Computed values

At the DFT-PBE level, CrZn (space group Pm-3m, No. 221) shows a largest atomic moment of 3.06 μB, a magnetisation of 0.00 T, a size of the spin polarisation at Fermi level of 0.0 % and a lead of parallel spins over the best other order of -242 meV per magnetic atom.
According to DFT-PBE, CsZnGaF6 (space group Imma) has a net moment of 0.00 μB per atom.
At the DFT-r2SCAN level, AgMgScF6 (space group Imma, No. 74) shows a net moment of 0.00 μB per atom.
At the rev-vdW-DF2 level, PSI (space group P21/c, No. 14) shows a volume of 27.8 Å³ per atom.
According to DFT-HSE06, LiAuF6 (space group R-3) has a theoretical least direct gap of 4.31 eV.
According to r²SCAN+U, MgWF6 (space group R-3) has a density of 5.00 g/cm³ and an energy above competing phases of -46 meV/atom.
According to r²SCAN0, B4O4F4 (space group I4/mmm) has a volume of 13.5 Å³ per atom.
At the r²SCAN+rVV10 level, Rb4PdC16Cl6 (space group Pm) shows a shear modulus of 37 GPa and a Young's modulus of 93 GPa.
At the DFT-r2SCAN level, Li3Mn2Sn2S8 (space group P2, No. 3) shows a volume of 22.9 Å³ per atom.
At the r²SCAN+rVV10 level, Cs7Sr17I39 (space group P1, No. 1) shows a mass that the first step gives off as I of 6.9 %.
At the DFT-r2SCAN level, ZnHfN2 (space group Pmc21, No. 26) shows a volume of 13.3 Å³ per atom.
According to DFT-r2SCAN, Pd6HgAl (space group P4/mmm, No. 123) has an energy of formation of -0.36 eV per atom.
At the DFT-r2SCAN level, TaV4N5 (space group C2, No. 5) shows an energy of formation of -1.33 eV per atom.
At the HSE06, on r²SCAN's cells level, CsCu2I3 (space group Cmcm) shows a HSE06 gap's slope with pressure of 43.7 meV per GPa.
Experiment gives Tl (Im-3m) a density of 11.75 g/cm³ (β, bcc, high-temperature phase, actual measurement temperature unclear). Experiment gives Tl (P63/mmc) a cohesive energy of 180.4 kJ/mol, or 1.87 eV per atom. At the DFT-r2SCAN level, Tl (space group Im-3m) shows a density of 11.28 g/cm³, an energy above competing phases of 5 meV/atom, a cohesive energy of 2.08 eV/atom and a states at Fermi level of 0.445 per eV per atom.
According to DFT-r2SCAN, Yb2SiO4 (space group Fddd) has a shear modulus of 46 GPa and a Young's modulus of 121 GPa.